First-principles data

Calculations on VCl₃ [R3̄] (+1% biaxial strain in the (0001) plane) with DFT (r2SCAN) (remark: not the ground state) yield a net magnetic moment μ of 0.0 Bohr magnetons per atom.

With DFT-PBEsol, we obtain for PtAgCu₂ [C2/m] a ρ of 12.91 g/cc, an avg. NN distance rNN of 2.619 angstrom, an a-axis length of 8.593 angstrom, a b-axis length of 2.758 angstrom, a c-axis length of 4.749 angstrom and a conventional unit-cell parameter β of 100.7 degrees.

With Stillinger-Weber (force field), we obtain for Cd2HgS3 [P3m1] (+2% biaxial strain in the (0001) plane) a ΔE vs. the undeformed cell of 7.783 meV/atom and a mean biaxial stress (tension positive) of 2.451 GPa.

With GFN1-xTB (tight binding), we obtain for WMo₃Se₈ [P6̄m2] (+3% shear strain between [0001] and [11-20]) a ΔE vs. the undeformed cell of 0.414 meV/atom and a shear stress τ of 0.210 GPa.